First-principles data

[HSE] Ba4Bi2O (I4/mmm): theoretical least direct gap = 1.06 eV, theoretical band gap with spin-orbit coupling = 0.48 eV, theoretical least direct gap with spin-orbit coupling = 0.48 eV
[r²SCAN] Na2Rb2SiO4 (#61): theoretical least direct gap = 3.80 eV